First-principles data

According to LAK on r2SCAN geometries, an O atom (neighbours Zn at 2.00 Å (which has 4 O), Zn at 2.00 Å (4 O), Zn at 2.06 Å (4 O), Zn at 2.08 Å (3 O), Zn at 2.20 Å (4 O); 4.05 Å from the defect) at an O vacancy holding one H (charge 0; as H on metal; the missing O was bonded to 1 In and 3 Zn; nearest metals Zn at 1.7 Å, Zn at 2.0 Å, Zn at 2.2 Å, In at 2.7 Å and Zn at 3.2 Å) in amorphous ternary oxide containing indium and zinc in a mole ratio of 1 to 5 (remark: not checked against measurements; a learned potential made the glass) has a ¹⁷O isotropic hfcc of -44.9 MHz, a principal ¹⁷O hyperfine coupling constant of smallest magnitude of -29.8 MHz, a ¹⁷O HFC tensor principal value of intermediate magnitude of -30.4 MHz and a principal ¹⁷O hyperfine coupling constant of largest magnitude of -74.6 MHz.
According to HSE06 on r2SCAN geometries, an O atom (neighbours Ga at 1.82 Å (which has 4 O), Zn at 1.93 Å (4 O), In at 2.17 Å (4 O); 3.04 Å from the defect) at an O vacancy holding one H (charge 0; as H on metal; the missing O was bonded to 1 In and 2 Zn; nearest metals Zn at 1.7 Å, Zn at 2.0 Å, In at 2.3 Å, Zn at 3.0 Å and Zn at 3.1 Å) in amorphous indium gallium zinc oxide with an atomic ratio of In:Ga:Zn = 1:1:2 (remark: not checked against measurements; a learned potential made the glass; this form is never the stable one in HSE06) has a ¹⁷O isotropic hfcc of -97.0 MHz, a principal ¹⁷O hyperfine coupling constant of smallest magnitude of -76.0 MHz, a ¹⁷O HFC tensor principal value of intermediate magnitude of -76.0 MHz and a principal ¹⁷O hyperfine coupling constant of largest magnitude of -139 MHz.
According to LAK on r2SCAN geometries, an O atom (neighbours Ga at 1.90 Å (which has 4 O), Zn at 1.95 Å (4 O), In at 2.13 Å (4 O); 2.39 Å from the defect) at an O vacancy with one H 3.1 Å away (charge 0; as H on metal; the missing O was bonded to 1 In, 1 Ga and 2 Zn; the metals nearest to the vacant site are Zn at 1.9 Å, In at 2.2 Å, In at 2.4 Å, Ga at 2.7 Å and Ga at 3.4 Å) in amorphous indium gallium zinc oxide with an atomic ratio of In:Ga:Zn = 4:2:3 (remark: not checked against measurements; a learned potential made the glass; it may ionize in a larger cell; this form is never the stable one in HSE06) has a ¹⁷O isotropic hfcc of -42.9 MHz, a principal ¹⁷O hyperfine coupling constant of smallest magnitude of -34.8 MHz, a ¹⁷O HFC tensor principal value of intermediate magnitude of -34.9 MHz and a principal ¹⁷O hyperfine coupling constant of largest magnitude of -59.1 MHz.
According to HSE06 on r2SCAN geometries, an O atom (neighbours Zn at 1.88 Å (which has 3 O), Zn at 1.92 Å (4 O), Zn at 1.98 Å (4 O); 3.53 Å from the defect) at an O vacancy holding one H (charge 0; as H on metal; the missing O was bonded to 1 In and 3 Zn; nearest metals Zn at 1.6 Å, In at 2.1 Å, Zn at 2.1 Å, Zn at 2.1 Å and Zn at 3.1 Å) in amorphous ternary oxide containing indium and zinc in a mole ratio of 1 to 3 (remark: not checked against measurements; a learned potential made the glass; it may ionize in a larger cell; this form is never the stable one in HSE06) has a ¹⁷O isotropic hfcc of -29.9 MHz, a principal ¹⁷O hyperfine coupling constant of smallest magnitude of -20.3 MHz, a ¹⁷O HFC tensor principal value of intermediate magnitude of -20.7 MHz and a principal ¹⁷O hyperfine coupling constant of largest magnitude of -48.6 MHz.
According to HSE06 on r2SCAN geometries, an O atom (neighbours Ga at 1.79 Å (which has 4 O), Zn at 1.93 Å (5 O), In at 2.02 Å (4 O); 2.49 Å from the defect) at an O vacancy with one H 2.4 Å away (charge 0; as H on metal; the missing O was bonded to 2 In, 1 Ga and 1 Zn; the metals nearest to the vacant site are In at 2.0 Å, In at 2.1 Å, Ga at 2.2 Å, Zn at 2.5 Å and Zn at 3.6 Å) in amorphous In-Ga-Zn oxide (In:Ga:Zn = 1:3:2) (remark: not checked against measurements; a learned potential made the glass; this form is never the stable one in HSE06) has a ¹⁷O isotropic hfcc of -30.6 MHz, a principal ¹⁷O hyperfine coupling constant of smallest magnitude of -20.3 MHz, a ¹⁷O HFC tensor principal value of intermediate magnitude of -20.4 MHz and a principal ¹⁷O hyperfine coupling constant of largest magnitude of -50.9 MHz.
According to LAK on r2SCAN geometries, an O atom (neighbours Ga at 1.96 Å (which has 3 O), In at 2.15 Å (4 O), In at 2.23 Å (5 O), In at 2.35 Å (6 O); 2.56 Å from the defect) at an O vacancy with one H 2.4 Å away (charge 0; as H on metal; the missing O was bonded to 3 In and 1 Ga; the metals nearest to the vacant site are Ga at 1.6 Å, In at 2.3 Å, In at 2.5 Å, In at 3.6 Å and Ga at 3.8 Å) in amorphous In-Ga-Zn oxide (In:Ga:Zn = 3:1:1) (remark: not checked against measurements; a learned potential made the glass; it may ionize in a larger cell; this form is never the stable one in HSE06) has a ¹⁷O isotropic hfcc of -120 MHz, a principal ¹⁷O hyperfine coupling constant of smallest magnitude of -109 MHz, a ¹⁷O HFC tensor principal value of intermediate magnitude of -109 MHz and a principal ¹⁷O hyperfine coupling constant of largest magnitude of -143 MHz.